Computed values

At the HSE06-D3//r²SCAN+rVV10 level, O2 adsorbed on bare rutile GeO2(110) (coverage 0.93 per nm², intact) (remark: not checked against measurements; depends on the slab's thickness) shows an adsorption energy, defined as E(adsorbate/surface) − E(surface) − E(free adsorbate) of -0.19 eV.
At the r²SCAN+rVV10 level, N2 on α-cristobalite SiO2(101) with 4.9 F/nm² (molecular adsorption, coverage 0.61 nm⁻²) (remark: not checked against measurements) shows an adsorption energy, defined as E(adsorbate/surface) − E(surface) − E(free adsorbate) of -0.14 eV.